Calculated properties

[r²SCAN+rVV10] MnAsTe4 [P2/m]: computed band gap = 0.00 eV
[r²SCAN] minium (Pb3O4), (100) surface plane, top layer Pb (out of PbO2), then 2 O (out of PbO2) and Pb: average surface stress (fxx + fyy)/2 (positive in tension) = 0.0 N/m
[r²SCAN with HSE06 band edges] palladium selenide PdSe [P4_2/mbc, #135], Br substituting for Se (Br(Se)), site 16i at 0.11 0.82 0.22 (remark: further charges may be stable): transition level ε(+/0) measured from the VBM = 0.91 eV, transition level ε(+/0) measured down from the CBM = 0.01 eV
[HSE06] stannite CuZn2InS4, Mg substituting for Cu (Mg(Cu)): transition level ε(+/0) measured from the VBM = 2.01 eV, transition level ε(+/0) measured down from the CBM = 0.03 eV